DFT results

At the GGA-PBEsol level, a neutral calcium antisite on the palladium site (CaPd) in Pd₂CaO₄ in No. 88 (28-atom cell, from the pure elements) (remark: doubtful: it relaxed to a cell whose proportions differ from the given one's by over 8%) shows a formation energy of -3.07 eV.
According to r²SCAN+SOC, a neutral Al vacancy (2-fold site) in RhAl5 in I4/mcm (48-atom cell, Al-rich) has a formation energy of 1.75 eV.
At the PET-OMat-S (machine-learned potential) level, a neutral missing indium atom (VIn) (site 1 of 7) in In₇N₆As in No. 1 (28-atom cell, from the pure elements) shows a formation energy of 1.21 eV.
According to HSE, a neutral missing indium atom (VIn) in Sn₂In₃RhSr₃ in No. 157 (27-atom cell, from the pure elements) (remark: doubtful: it includes the strain energy of another functional's geometry) has a formation energy of 1.44 eV.
At the r²SCAN level, neutral hydrogen at an interstitial site (Hᵢ) in In₂Sc₃YN₆ in No. 164 (36-atom cell, from the pure elements) shows a formation energy of 1.42 eV.
According to HSE, a neutral missing rhodium atom (VRh) in CuRh₂ in No. 164 (27-atom cell, Rh-rich) (remark: doubtful: it includes the strain energy of another functional's geometry) has a formation energy of 1.71 eV.
According to PET-OMat-S (machine-learned potential), a neutral missing lanthanum atom (VLa) in Pt₃ScLa₂Si₄ in No. 115 (30-atom cell, from the pure elements) has a formation energy of 4.43 eV.
According to GGA-PBEsol, a neutral molybdenum interstitial (Moᵢ) in In₃MoZr₄ in No. 123 (32-atom cell, from the pure elements) has a formation energy of 2.96 eV.
At the GGA-PBEsol level, neutral nitrogen at an interstitial site (Nᵢ) in InPdTi in No. 194 (36-atom cell, from the pure elements) shows a formation energy of 0.10 eV.
At the r²SCAN+rVV10 level, a neutral missing fluorine atom (VF) (site 2 of 3) in CrGe₂F₆ in No. 2 (36-atom cell, from the pure elements) shows a formation energy of 4.87 eV.
According to HSE, a neutral missing cobalt atom (VCo) in GaCoFeTi in No. 216 (32-atom cell, from the pure elements) (remark: doubtful: it includes the strain energy of another functional's geometry) has a formation energy of 2.95 eV.
According to OFR2, a neutral missing hafnium atom (VHf) in Zr₂HfAl₄C₆ in No. 160 (52-atom cell, from the pure elements) (remark: doubtful: it includes the strain energy of another functional's geometry) has a formation energy of 8.76 eV.
At the r²SCAN+D3(BJ) level, a neutral fluorine interstitial (Fᵢ) in SnKFBr₂ in No. 11 (30-atom cell, from the pure elements) shows a formation energy of -1.71 eV.
At the r²SCAN+rVV10 level, a neutral missing titanium atom (VTi) in FeMnTi₂ in No. 225 (32-atom cell, from the pure elements) (remark: doubtful) shows a formation energy of 3.50 eV.
According to HSE, a neutral missing platinum atom (VPt) (6-fold site) in Pt₄SrB in No. 191 (36-atom cell, from the pure elements) (remark: doubtful: it includes the strain energy of another functional's geometry) has a formation energy of 0.91 eV.
According to GGA-PBEsol, a neutral Ru-on-Pt antisite in Sc3RuPt2 in P4/mmm (24-atom cell, from the pure elements) (remark: doubtful) has a formation energy of 1.13 eV.